First-principles data

1. SrCu2GeSe4 (#121), keeping the SrCu2GeS4 lattice: PBEsol+D3 (remark: doubtful: the gap is so narrow that the bands may be crossed or inverted) calculated minimum direct band gap 0.140 eV